DFT results

Q: What does RPA, on RPBE's structures give for the (0001) surface of Ge2Se3 (R-3m) (sites: 1)?
A: The adsorption energy of O in the RPA is 2.15 eV, the adsorption energy of OOH in the RPA is 3.93 eV and the adsorption energy of O less that of OOH in the RPA is -1.78 eV.

Task: estimate the RPA, on RPBE's structures result for the Pd2CuHg2(001) surface (I4/mmm) (sites: 1) (remark: relaxed again to a volume 9% larger than its try's).
Answer: adsorption energy of O in the RPA 2.17 eV, adsorption energy of OOH in the RPA 3.75 eV and adsorption energy of O less that of OOH in the RPA -1.58 eV

Task: estimate the RPA, on RPBE's structures result for the PdTe3(0001) surface (R-3m) (sites: 1).
Answer: adsorption energy of O in the RPA 1.90 eV, adsorption energy of OH in the RPA 1.09 eV and adsorption energy of O less that of OH in the RPA 0.82 eV

Q: What does RPA, on RPBE's structures give for the L11 PtAg(0001) surface (R-3m) (sites: 1)?
A: The adsorption energy of O in the RPA is 1.06 eV, the adsorption energy of OH in the RPA is 0.71 eV and the adsorption energy of O less that of OH in the RPA is 0.36 eV.